DFT results

* NbIr, (101) surface slab, t ≈ 9 Å, outermost Nb atoms replaced with V: DFT-r2SCAN net magnetic moment μ 0.4 Bohr magnetons per atom
* tetragonal ZrVGe (I4/mmm), (001) surface, 14.4-Å-thick slab: PBEsol+SOC density of states N(E) averaged over approximately EF ± 0.2 eV 0.666 states/eV per atom
* FeB-type ZrGe, Hf atom occupying a Zr lattice site, site fraction 1/16: DFT-r2SCAN lattice parameter a 7.102 angstrom, b 3.907 angstrom, unit-cell parameter c 5.409 angstrom, average nearest-neighbor distance at the 7-coordinate dopant site 2.827 angstrom, relative variation of the volume per atom -0.227 %
* Ti5Co (P63/mmc), (10-10) surface, 4.7 Å film: DFT-PBEsol density of states N(E) averaged over approximately EF ± 0.2 eV 1.714 states/eV per atom
* HfGe5N8 (R-3m), O substituting for N (next to 4 Ge), 1 in 16: DFT-HSE06 calculated largest Eg near the Fermi energy 1.468 eV, calculated E_LUMO − E_HOMO 0.000 eV
* rhombohedral BaMgS₂O₈ (R3̄): DFT-PBEsol GH 35.68 GPa, polycrystalline Young's modulus (Hill) 88.34 GPa, elastic stiffness constant C11 119.5 GPa, elastic stiffness constant C12 31.01 GPa, elastic stiffness constant C13 38.42 GPa, elastic stiffness constant C33 66.80 GPa
* LiTlCl4 (C2/m), neutral Cl vacancy (next to 2 Li and 1 Tl), 36-atom cell, from the pure elements: HSE06+D3(BJ) (remark: doubtful: it includes the strain energy of another functional's geometry) formation energy 1.9 eV
* tetragonal LiAgSO₄ (I4̄), (100) surface, 12.7-Å-thick slab: DFT-r2SCAN E_vac − E_CBM 3.6 eV
* Ni3N (P6322), (11-20) surface, 11.4 Å film: DFT-r2SCAN average nearest-neighbor distance ⟨dNN⟩ 1.841 angstrom, z_max − z_min of the slab's atomic positions 10.33 angstrom, shortest interatomic contact 1.774 angstrom
* monoclinic MnNi₄Si₄Ge₂ (C2): DFT-r2SCAN formation enthalpy -0.2 eV/atom
* FeCo2Pt (P4mm), (110) surface, 7.4 Å film: DFT-HSE06 calculated band gap Eg 0.0 eV
* Ca2Mg5Y (I4/mmm), (100) surface, 10.7 Å film: r2SCAN+D3(BJ)-ATM vacuum work function 3.4 eV
* BaCuSn (P4/nmm), (100) surface, 4.7 Å film: DFT-r2SCAN vacuum work function 2.6 eV
* Cu₂TiTe₃, I atom occupying a Te lattice site (next to 3 Cu and 2 Ti) in a sheet, 16.7% I substitution: r2SCAN-L density of states N(E) averaged over approximately EF ± 0.4 eV 0.617 states/eV per atom
* monoclinic Rh₃Pt₄Pd (C2/m), Ru atom occupying a Rh lattice site (next to 8 Pt and 4 Rh), site fraction 1/12: DFT-r2SCAN substitution energy E_sub 0.0 eV
* monoclinic Hf₄CoBi₂ (C2/c), Ru atom occupying a Co lattice site, site fraction 1/4: DFT-HSE06 substitution energy E_sub -1.3 eV
* NbFeGe (Pnma), (100) surface, 12.5 Å film: vdW-DF vacuum work function 4.6 eV
* monoclinic AuCuNi₃Sn₂ (Cm): DFT-r2SCAN formation enthalpy 0.0 eV/atom
* Ti4FeRh (P4/mmm): DFT-r2SCAN mean atomic volume 15 Å3/atom
* Cu3N (Pm-3m), Ge substituting for N, 1 in 8: PET-MAD-S 1.6+D3(BJ) (machine-learned potential) substitution energy E_sub 1.4 eV
* tetragonal CaRh₂Si₂ (I4/mmm), (100) surface, 4.0-Å-thick slab: DFT-PBEsol vacuum work function 4.2 eV
* Sr4SnP (P4/mmm), (101) surface, 13.1 Å film: r2SCAN+D3(BJ)-ATM+SOC vacuum work function 2.0 eV
* trigonal Li₂UN₂ (P3̄m1), (112̄0) surface, 8.6-Å-thick slab: DFT (LDA) net magnetic moment μ 0.3 Bohr magnetons per atom
* Rh3CoNi3Al7 (P1), neutral Co-on-Ni antisite (next to 8 Al, 2 Co and 4 Rh), 28-atom cell, from the pure elements: r2SCAN-L (remark: doubtful: it includes the strain energy of another functional's geometry) formation energy 0.0 eV